formula; symmetry; system; theory; remark; defect formation energy at mid-gap [eV]
InGaAlSb3; Imm2; antimony-site vacancy, 2b site (0, 0.5, 0.91), under growth conditions most favorable to the defect; r2SCAN+rVV10 with HSE06 band edges; further charges may be stable; 1.93
Zn4Se3S; R3m; Se on Zn's site, site 3a at 0 0 0, in the growth that favours it most; r2SCAN with HSE06 band edges; further charges may be stable; 1.95